Computed values

hydroxylated monoclinic ZrO2(-111), with 4.5 bridging OH per nm², surface O atom (bonded to 2 H and Zr; donating an H bond to O; 0.9 Å above the adsorbate-free surface's top heavy atom) beside reacted CF3COOH (split into C2F3O2 (on Zr) and H (on O)), coverage 0.75 per nm² | r²SCAN+rVV10 (remark: other products may be lower) | shortest O–H bond: 0.97 Å | d_max(O–H): 0.99 Å | interatomic distance between bonded O and Zr atoms: 2.29 Å | length of the hydrogen bond donated to oxygen, measured between H and the acceptor: 1.79 Å
hydroxyl-terminated wurtzite ZnO(0001) with bridging OH at a surface density of 5.6 nm⁻², surface O atom (bonded to 2 H and Zn; donating 2 H bonds to O; 0.6 Å above the adsorbate-free surface's top heavy atom) beside reacted BCl3 (split into BCl (on O) and 2 × Cl (on Zn)), θ = 0.92 nm⁻² | r²SCAN+rVV10 (remark: the slab has an unscreened polarization field; other products may be lower) | shortest O–H bond: 0.98 Å | d_max(O–H): 0.99 Å | interatomic distance between bonded O and Zn atoms: 2.05 Å | shortest donated H-bond distance d(H···O): 1.74 Å